DFT results

[DFT (LDA)] trigonal NiTeSe (space group #156): V/N = 18.9 Å³ per atom